DFT results

## DyCuPb in P63mc
PBEsol results
shear modulus: 52 GPa
Young's modulus E: 129 GPa

## Rb4PrBi(IO3)10 in C2
r²SCAN results
shear modulus: 17 GPa
Young's modulus E: 42 GPa

## Hg4SeS3 in P3121
r²SCAN results
shear modulus: 11 GPa
Young's modulus E: 27 GPa

## DyCoCd in Cmcm
r²SCAN results
shear modulus: 29 GPa
Young's modulus E: 76 GPa

## K3Au5In in Imma
r²SCAN results
shear modulus: 19 GPa
Young's modulus E: 49 GPa

## sodium tetraiodoaluminate in Pnma
r²SCAN+rVV10 results
shear modulus: 5 GPa
Young's modulus E: 14 GPa

## BaCaMoF7 in P21/c
r²SCAN+U results
shear modulus: 20 GPa
Young's modulus E: 53 GPa

## Sc5S7 in C2/m
PBEsol results
shear modulus: 48 GPa
Young's modulus E: 123 GPa

## magnesium hafnate in R-3
r²SCAN+rVV10 results
shear modulus: 84 GPa
Young's modulus E: 215 GPa

## TaRh in P4/mmm
r²SCAN results
shear modulus: 88 GPa
Young's modulus E: 238 GPa

## InSn2Ge4Te8 in P-1
r²SCAN+rVV10 results
shear modulus: 11 GPa
Young's modulus E: 28 GPa

## CaLa2Sb2 in I4/mmm
r²SCAN results
shear modulus: 28 GPa
Young's modulus E: 70 GPa

## RuSbS in P21/c
r²SCAN+rVV10 results
shear modulus: 99 GPa
Young's modulus E: 243 GPa

## Ta6Cr3Co3C2 in Imm2
r²SCAN results
shear modulus: 136 GPa
Young's modulus E: 339 GPa

## LaCoSi3 in I4mm
r²SCAN+rVV10 results
shear modulus: 78 GPa
Young's modulus E: 193 GPa

## Ba8RuNb7O28 in P1
r²SCAN results
shear modulus: 19 GPa
Young's modulus E: 52 GPa

## LiZr2N3 in Immm
r²SCAN results
shear modulus: 123 GPa
Young's modulus E: 303 GPa

## Ba2HfTiO6 in Fm-3m
r²SCAN results
shear modulus: 112 GPa
Young's modulus E: 277 GPa

## NiCoO3 in P-1
r²SCAN+U results
shear modulus: 109 GPa
Young's modulus E: 278 GPa

## TiBiH in P4/nmm
r²SCAN+D4 results
shear modulus: 16 GPa
Young's modulus E: 43 GPa

## TlAs3O8 in P-3
r²SCAN results
shear modulus: 28 GPa
Young's modulus E: 68 GPa

## Ca4Ni3(CN)2C in C2/m
r²SCAN results
shear modulus: 38 GPa
Young's modulus E: 99 GPa

## sodium niobate in Pmc21
r²SCAN results
shear modulus: 63 GPa
Young's modulus E: 155 GPa

## ZrPdAl in Amm2
PBEsol results
shear modulus: 78 GPa
Young's modulus E: 200 GPa

## Hf2B3 in Cmcm
r²SCAN results
shear modulus: 214 GPa
Young's modulus E: 490 GPa

## Ca3Y2Si3O12 in Ia-3d
r²SCAN results
shear modulus: 59 GPa
Young's modulus E: 154 GPa

## Sr3Zr2O7 in Cmc21
r²SCAN results
shear modulus: 67 GPa
Young's modulus E: 173 GPa

## ErTa3O9 in P21/m
r²SCAN results
shear modulus: 94 GPa
Young's modulus E: 234 GPa

## Na2CN2 in C2/m
r²SCAN+rVV10 results
shear modulus: 26 GPa
Young's modulus E: 66 GPa

## Ca3InSn3 in Imm2
r²SCAN+rVV10 results
shear modulus: 21 GPa
Young's modulus E: 54 GPa

## Li2Mg6Al in C2/m
r²SCAN results
shear modulus: 21 GPa
Young's modulus E: 53 GPa

## Li3Mn(IO3)6 in P-1
r²SCAN results
shear modulus: 18 GPa
Young's modulus E: 45 GPa